| formula | case | theory | remark | result |
|---|---|---|---|---|
| initially bare Al(110), after adsorbing 4.4 H per nm² | reaction H(g) → H(surface), 0.90 nm² cell | r2SCAN+rVV10 | this method missed its lab check; a rebuilt layer, which a real surface needn't reach | mean reaction energy (from zero up to this coverage) -2.34 eV |
| bare Cu(111) following oxygen adsorption, 1.5 × 10¹⁴ cm⁻² O added | reaction O(g) → O(surface), 0.66 nm² slab cell | r2SCAN+rVV10 | this method missed its lab check | mean reaction energy (from zero up to this coverage) -4.72 eV |
| initially bare diamond(100), with symmetric dimers (2×1), after adsorbing 2.0 H per nm² | reaction 1/2 H2(g) → H(surface), 1.01 nm² cell | HSE06//r2SCAN+rVV10 | r2SCAN+rVV10 missed its lab check on metals; r2SCAN+rVV10's magnetism here may be an artefact | mean reaction energy (from zero up to this coverage) -2.13 eV |
| bare Ir(111) following iodine adsorption, 1.3 × 10¹⁴ cm⁻² I added | reaction 1/2 I2(g) → I(surface), 0.76 nm² slab cell | r2SCAN+rVV10 | this method missed its lab check | mean reaction energy (from zero up to this coverage) -2.29 eV |
| Si(110), with one H on each top Si atom, after replacing 0.8 H per nm² by Cl | reaction H(surface) + HCl(g) → Cl(surface) + H2(g), 1.25 nm² cell | RPBE//r2SCAN+rVV10 | r2SCAN+rVV10 missed its lab check on metals | mean reaction energy (from zero up to this coverage) -0.56 eV |
| HCl/a-HfO2 at 1.7 HCl adsorbed per nm², with 6.7 OH per nm² before adsorption | reaction HCl(g) → HCl(surface, split or whole), 1.20 nm² slab cell | (RPA+rSE)@PBEsol//r2SCAN+rVV10 | not checked against measurements; one patch of a glass that a learned potential made; rSE may overbind here | mean reaction energy (from zero up to this coverage) -1.45 eV |
| initially clean NiAl(110) after adsorption of 1.1 Br atoms per nm² | reaction 1/2 Br2(g) → Br(surface), 0.92 nm² slab cell | rev-vdW-DF2//r2SCAN+rVV10 | r2SCAN+rVV10 missed its lab check | mean reaction energy (from zero up to this coverage) -1.68 eV |
| initially clean rutile SnO2(110) with 7.0 O atoms per nm² each replaced by 2 Cl atoms | reaction O(surface) + Cl2(g) → 2 Cl(surface) + 1/2 O2(g), 1.29 nm² slab cell | HSE06//r2SCAN+rVV10 | not checked against measurements; a rebuilt layer, which a real surface needn't reach; sensitive to the slab's thickness | mean reaction energy (from zero up to this coverage) -0.04 eV |
| rearranged form of amorphous Al2O3 with OH, after adsorbing 1.8 HF per nm² | reaction HF(g) → HF(surface, split or whole), 1.11 nm² cell | rev-vdW-DF2//r2SCAN+rVV10 | not checked against measurements; a rebuilt layer, which a real surface needn't reach; one patch of a glass that a learned potential made | mean reaction energy (from zero up to this coverage) -1.44 eV; mean reaction energy (from 0.9 per nm² up to this coverage) -1.14 eV |
| rearranged form of bare β-Si3N4(0001), after replacing 2.7 N per nm² by 3 Cl each | reaction N(surface) + 3 HCl(g) → 3 Cl(surface) + NH3(g), 1.50 nm² cell | RPBE//r2SCAN+rVV10 | not checked against measurements; a rebuilt layer, which a real surface needn't reach; its edge-sharing tetrahedra may be unusually reactive | mean reaction energy (from zero up to this coverage) -4.07 eV; mean reaction energy (from 2.0 per nm² up to this coverage) 2.25 eV |
| AlN(10-10), with one OH on each top Al and one H on each top N, after adsorbing 2.2 HF per nm² | reaction HF(g) → HF(surface, split or whole), 0.93 nm² cell | HSE06//r2SCAN+rVV10 | not checked against measurements; a rebuilt layer, which a real surface needn't reach; the starting surface has a lower form | mean reaction energy (from zero up to this coverage) -1.87 eV; mean reaction energy (from 1.1 per nm² up to this coverage) -1.54 eV |
| hydroxylated wurtzite ZnO(0001) with 5.6 nm⁻² bridging OH, dosed to an adsorbed HCl coverage of 1.8 nm⁻² | reaction HCl(g) → HCl(surface, split or whole), 1.08 nm² slab cell | HSE06//r2SCAN+rVV10 | not checked against measurements; a rebuilt layer, which a real surface needn't reach; the polar slab has an unscreened field | mean reaction energy (from zero up to this coverage) -2.21 eV; mean reaction energy (from 0.9 per nm² up to this coverage) -2.13 eV |
| germanium (100) surface, initially bare with p(2×2) buckled dimers, after adsorption of 4.7 × 10¹⁴ HCl molecules/cm² | reaction HCl(g) → HCl(surface, split or whole), 1.28 nm² slab cell | r2SCAN+rVV10 | this method missed its lab check on metals; a rebuilt layer, which a real surface needn't reach | mean reaction energy (from zero up to this coverage) -1.50 eV; mean reaction energy (from 3.1 per nm² up to this coverage) -0.50 eV |
| bare Ru(0001) following chlorine adsorption, 5.3 × 10¹⁴ cm⁻² Cl added | reaction Cl(g) → Cl(surface), 0.76 nm² slab cell | RPBE//r2SCAN+rVV10 | r2SCAN+rVV10 missed its lab check | mean reaction energy (from zero up to this coverage) -3.34 eV |
| bare Rh(111) following hydrogen adsorption, 16.1 × 10¹⁴ cm⁻² H added | reaction 1/2 H2(g) → H(surface), 0.75 nm² slab cell | RPBE//r2SCAN+rVV10 | r2SCAN+rVV10 missed its lab check; r2SCAN+rVV10's magnetism here may be an artefact | mean reaction energy (from zero up to this coverage) -0.31 eV; mean reaction energy (from 12.1 per nm² up to this coverage) -0.25 eV |
| anatase TiO2(001) with 4.7 terminal OH nm⁻², after Cl substitution of 1.6 OH nm⁻² | reaction OH(surface) + 1/2 Cl2(g) → Cl(surface) + 1/2 O2(g) + 1/2 H2(g), 1.28 nm² slab cell | r2SCAN+rVV10 | not checked against measurements | mean reaction energy (from zero up to this coverage) 1.48 eV |